Calculated properties

[r²SCAN] copper dialuminide (CuAl2) (I4/mcm), vacancy-mediated Pt diffusion, starting from an Pt_Al–V_Al pair, whose minimum-energy arrangement puts Pt on the Cu sublattice: Bader charge of Pt in the lowest-energy configuration = -3.17 e, magnetic moment of Pt in the lowest-energy state = 0 μB, ground-state relaxation volume = -2.3 Å³, shortest Pt-Cu distance in the lowest-energy state = 2.46 Å, shortest Pt-Al distance in the lowest-energy state = 2.53 Å
[r²SCAN] Pt-atom interstitial in amorphous SiCN:H film material with hydrogen concentration of 39 at.%, charge state +1, averaged over the lowest-energy site in each cell (remark: the glass is a bond-switching model): net Bader charge of Pt = -0.70 e, total spin moment M_tot = 1 μB
[r2SCAN on r2SCAN+rVV10 geometries] bare Pt(111), surface Pt atom (bonded to 9 Pt, and to 2 C of the adsorbate; 0.2 Å above the adsorbate-free surface's top heavy atom) beside intact adsorbed hexafluoroacetylacetone (enol), coverage 0.94 per nm²: ground-state QTAIM charge of Pt = 0.03 e, QTAIM charge of Pt in the presence of the core hole, including the hole's charge = 0.08 e
[r²SCAN] Pt substituting for Ni in amorphous Ni50Zr50, arithmetic mean over sites (remark: a learned potential made the glass): net Bader charge of Pt = -2.12 e, Bader volume of Pt = 25.9 Å³, magnetic moment of Pt = 0 μB, shortest interatomic distance from Pt = 2.65 Å
[r2SCAN+rVV10] Pt on free-standing pristine 1L 1H-MoS2 under +6% biaxial strain (tensile), in its adsorbed configuration: net Bader charge of Pt = 0.09 e, local magnetic moment on the Pt atom from Hirshfeld partitioning = 0.00 μB, total spin moment M_tot = 0.0 μB, minimum Pt–S separation = 2.32 Å, minimum Pt–Mo separation = 2.63 Å
[r²SCAN] interstitial Pt solute atom in hydrogen-containing amorphous silicon nitride (SiN:H, 20% H), charge state 0, averaged over the lowest-energy site in each cell (remark: the glass is a bond-switching model): net Bader charge of Pt = -0.83 e, total spin moment M_tot = 0.0 μB
[r²SCAN] HfC (Fm-3m), added Pt atom, having taken the site of one C, which it pushed off: Pt Bader charge = -1.26 e, local magnetic moment on Pt = 0 μB, Ω_rel = 23.7 Å³, nearest Pt–C separation = 2.15 Å, nearest Pt–Hf separation = 2.54 Å
[r²SCAN] tantalum nitride (TaN) (P-62m), vacancy-mediated Pt diffusion, on the Ta sublattice, in a pair with one Ta vacancy: Bader charge of Pt in the lowest-energy configuration = -0.27 e, magnetic moment of Pt in the lowest-energy state = 0 μB, ground-state relaxation volume = -2.4 Å³, shortest Pt-N distance in the lowest-energy state = 2.13 Å, shortest Pt-Ta distance in the lowest-energy state = 2.50 Å